Calculated properties

formula	symmetry	system	method	remark	result
P adsorbed on free-standing single-layer 2H-WSe2	-	-	rev-vdW-DF2	the same atoms are lower as another defect; not checked against measurements	formation energy when neutral (from black P) 3.12 eV
reaction SiC* → C* + Si* on Ni-terminated δ-Ni2Si(100) (axes b < a < c)	-	-	optB88-vdW//rev-vdW-DF2	the same calculation in rev-vdW-DF2 missed its lab check; the surface itself rearranges	Ea from the adsorbed reactant 0.37 eV
aqueous cleavage of the Si-Si bond of SiH3-SiH3 (a cluster model of silicon) by F⁻ with NH4⁺	-	3 additional explicit water molecules, 1 M preassociated etchant, associative pathway	ωB97M-V/SMD//B3LYP-D4	this method missed its lab check; the change with temperature is unreliable; rough, as its top isn't a saddle	ΔG‡ at 80 °C (maximum rise in G from the reactants or any prior minimum) 97.5 kJ mol⁻¹; log10 of the per-bond transition state theory rate in s⁻¹ at 80 °C with 1 M preformed etchant complex -1.6
β-gallium(III) oxide	C2/m	As substitutional on O, O site (CN = 3, incl. 2 Ga_tet), net charge -1, relaxed geometry with off-site As	HSE	-	on-site force constant of As along the softest direction 12.4 eV/Å²; on-site IFC of As (intermediate axis) 19.7 eV/Å²; largest eigenvalue of the on-site force-constant matrix of As 26.9 eV/Å²
W (110), bare	-	reaction [C5H13O2Si]* + Ru(tmm)(CO)3 → [C5H13O2Si]Ru(tmm)(CO)2* + CO (Ru(tmm)(CO)3 = tricarbonyl(trimethylenemethane)ruthenium) at a full inhibitor layer of trimethoxy(propyl)silane (bound by Si(nPr)(OMe)3 → SiC5H13O2* + CH2O* + ½ H2; 2.0 per nm²), in-plane cell area 1.48 nm²	r2SCAN+rVV10	not checked against measurements; the separated products may be too high	ΔEr for non-interacting reactants going to non-interacting products 1.64 eV
parallel-stacked bilayer BN sliding from the Ab Bc to the Ab Ca configuration	-	+1% in-plane biaxial strain, sites labeled bottom to top, uppercase for anions and lowercase for cations	r2SCAN+rVV10	not checked against measurements	max. interlayer shear stress 292 MPa; monolayer C11^2D 285.6 N/m; monolayer C12^2D 53.1 N/m
gaseous SiCl3(NSi2H6)	-	name: trichloro(disilylamino)silane	ωB97M-V//ωB97X-D3(BJ)	-	contribution of chlorine 3p atomic orbitals to the molecular orbital holding the excess electron in the relaxed anion 36 %; contribution of silicon 3p atomic orbitals to the molecular orbital holding the excess electron in the relaxed anion 28 %; contribution of silicon 3s atomic orbitals to the molecular orbital holding the excess electron in the relaxed anion 27 %; share of the attached electron's orbital in the relaxed anion not accounted for by the isolated atoms' occupied shells 4 %; RMS radius of the excess-electron orbital in the relaxed anion 2.1 Å
dimerized (100) face of Si0.5Ge0.5 (2×1 reconstruction, every dimer atom singly H-terminated)	-	reaction Ge-H* + BCl3 → Ge-Cl* + BHCl2, in-plane cell area 1.22 nm²	rev-vdW-DF2//r2SCAN+rVV10	not checked against measurements; one random arrangement of the alloy	reaction energy with the products still adsorbed, referenced to the separated reactants -0.35 eV; ΔEr for non-interacting reactants going to non-interacting products -0.10 eV; byproduct desorption energy, E_des 0.25 eV
GaN (gallium nitride)	-	Pt substitutional on Ga, global-minimum configuration found for each charge state	HSE	not checked against measurements	relaxation volume ΔV_rel of the 0 charge state 6.0 Å3; formation energy sensitivity to equibiaxial tensile strain in the (001) plane for the defect with charge 0, ∂E_form/∂ε -101 meV/%; dE_f/dε (uniaxial stress ∥ [100], tensile ε > 0, q = 0) -34 meV/%
SiC	P63mc	single Shockley stacking fault (4,2) on (0001), 6H polytype, Zhdanov numbers counted towards the Si face, under 3% compressive strain along the plane's normal, counting the work against that constant stress	r²SCAN	not checked against measurements	fault energy per unit area 2.5 mJ/m²
amorphous oxide with a metal composition of In:Ga:Zn = 10:1:1	-	In atom (bonded to 5 O and 1 H; to 6 O without the defect; 2.20 Å from the defect) at interstitial H (charge -1; as H on metal; nearest metals In at 1.7 Å, In at 2.2 Å, Zn at 2.3 Å, Zn at 3.4 Å and In at 3.5 Å)	r²SCAN	not checked against measurements; a learned potential made the glass; usually not the lowest form at this charge; includes a lasting rearrangement of the glass; without the cell's charged background, about 0.2 eV higher per unit of positive charge; with the core hole its sign may differ	initial-state chemical shift of the In 1s binding energy from its mean in the defect-free film 0.66 eV; initial-state In 1s core-level binding energy shift relative to the same atom in the defect-free structure 0.28 eV
the reaction Si3H8* → SiH3SiHSiH3* + H* on Si-terminated CoSi2(111) precovered with 16.1 Si per nm²	-	1.12 nm² cell	r2SCAN+rVV10//rev-vdW-DF2	the same calculation in rev-vdW-DF2 missed its lab check on clean surfaces' barriers	Ea from the adsorbed reactant 0.45 eV; reverse barrier height, Eb,rev, from products at infinite separation on the surface 1.67 eV; saddle-point energy with respect to the gaseous reactant -0.03 eV
gaseous Ni(CO)2	-	name: dicarbonylnickel	ωB97M-V//ωB97X-D3(BJ)	-	Ni 3d character of the vertically ionized orbital 94 %; Ni 4s character of the vertically ionized orbital 4 %; r_rms of the orbital vacated on vertical ionisation 0.8 Å
Ti2/Ti(0001)	-	most stable of the structures adsorbed flat	GGA-PBEsol	includes a change of the slab's own moment; the program warned about an electronic state; the slab's magnetism may be an artefact	minimum Ti–Ti distance within the cluster 2.69 Å; nearest-neighbour distance to surface Ti 2.48 Å; net spin magnetisation of the cluster by Hirshfeld partitioning 1.1 μB; adhesion energy of the cluster to the support, without cluster relaxation energy (positive = attractive) 7.99 eV
reaction Ta((CH3)3CN)(N(CH3)2)3(g) + 3 SiH2Cl2(g) → TaSi2(s) + CH3C(CH2)CH3(g) + 2 CH3NCH2(g) + SiCl2(g) + 2 HCN(g) + 9/2 H2(g) + 4 HCl(g)	-	-	ωB97M-V with measured sublimation enthalpies and rev-vdW-DF2's formation energy of the solid	this method missed its lab check	enthalpy of reaction at 298 K 9.73 eV
bare (110)-oriented tantalum surface	-	ordered monolayer of the thiol C2H6S (R-SH → RS* + ½ H2, R = ethyl)	BEEF-vdW on rev-vdW-DF2 geometries	not checked against measurements; a small difference, which magnifies errors	differential reaction energy per molecule from 3.72 to 4.35 molecules/nm² (negative = favorable) -2.0 eV; differential reaction energy per molecule from 4.35 to 5.21 molecules/nm² (negative = favorable) -1.4 eV